DFT results

Q: What does r²SCAN give for Pt3Pd4Ti [Immm, no. 71]?
A: The resistivity times mean free path along worst axis is 20.9 ×10⁻¹⁶ Ω m².

Task: estimate the r²SCAN result for LaMg2SnN [P4/mmm].
Answer: resistivity times mean free path along worst axis 257 ×10⁻¹⁶ Ω m²

Q: What does r²SCAN give for MgZrZn2 [P4/mmm]?
A: The resistivity times mean free path along worst axis is 14.8 ×10⁻¹⁶ Ω m².

Q: What does r²SCAN give for AlIn2Sc3 [P4/mmm, no. 123]?
A: The resistivity times mean free path along worst axis is 30.2 ×10⁻¹⁶ Ω m².

Q: What does r²SCAN give for Cu4PdSc5 [P4/mmm, no. 123]?
A: The resistivity times mean free path along worst axis is 16.1 ×10⁻¹⁶ Ω m².

Q: What does r²SCAN give for Al4YLa3 [P4/mmm, no. 123]?
A: The resistivity times mean free path along worst axis is 54.6 ×10⁻¹⁶ Ω m².

Q: What does r²SCAN give for Ag6Y2Ca [P6/mmm, no. 191]?
A: The resistivity times mean free path along worst axis is 21.1 ×10⁻¹⁶ Ω m².

Q: What does r²SCAN give for AlGa3Cu4Sr2 [P-4m2, no. 115]?
A: The resistivity times mean free path along worst axis is 24.6 ×10⁻¹⁶ Ω m².

Q: What does r²SCAN give for Hf3Pt2CuZn3 [P-62m]?
A: The resistivity times mean free path along worst axis is 33.1 ×10⁻¹⁶ Ω m².

Task: estimate the r²SCAN result for Al8Ag3Ba3 [Immm, no. 71].
Answer: resistivity times mean free path along worst axis 34.1 ×10⁻¹⁶ Ω m²

Q: What does r²SCAN give for SnZn3Ag4Ba2 [P-4m2, no. 115]?
A: The resistivity times mean free path along worst axis is 40.4 ×10⁻¹⁶ Ω m².

Q: What does r²SCAN+U give for SrLaMnO4 [I4mm]?
A: The resistivity times mean free path along worst axis is 509 ×10⁻¹⁶ Ω m² and the spin polarisation of current is 100 %.